## VIr₃ (Pm3̄m, cubic), (111) face, 11.0 Å thin film
rev-vdW-DF2 results
remark: doubtful: it includes the strain energy of another functional's geometry
surface energy: 2.91 J/m²

## Y₂ScAlN₄ (P2/m, monoclinic)
revPBE results
remark: doubtful
electron effective mass: 0.22 electron masses

## ZrGe (zirconium monogermanide) (Pnma, orthorhombic), (010) face, 7.9 Å thin film
DFT (PBE) results
surface energy: 1.49 J/m²

## Au₃TaS₂Te₂ (Cmm2, orthorhombic), Mo_Ta, -0.8% biaxial strain in the (010) plane (indexed on the ordered cell), 1 in 4
DFT (PBEsol) results
remark: doubtful: it includes the strain energy of another functional's geometry
substitution energy: 1.99 eV

## half-Heusler TiFeSb, (110) face, 8.3 Å thin film
DFT (PBEsol) results
magnetic moment: 0.31 μB per atom

## WIrO₄ (P2₁/c, monoclinic), (001) face, 5.2 Å thin film
DFT (PBEsol) results
calculated band gap: 0.00 eV

## LaLuY₂O₆ (P3m1, trigonal)
SevenNet-0 (machine-learned potential) results
remark: doubtful: the cell and its end members may not have kept one structure
energy of mixing from LaYO3 and LuYO3 in the P3m1 structure: 17.81 meV/atom

## Mo₂S₃Se (C2/m, monoclinic)
rev-vdW-DF2 results
remark: doubtful: it includes the strain energy of another functional's geometry
formation energy: -0.94 eV per atom